Simulation summary

We ran r2SCAN+rVV10 on GaB₂N₂As (space group P3m1, trigonal) and found that its volume is 11.4 Å³/atom.
We ran HSE06+BSE on Ba₂H₃I (space group P-3m1, trigonal) and found that its refractive index at 589 nm with excitons is 2.337.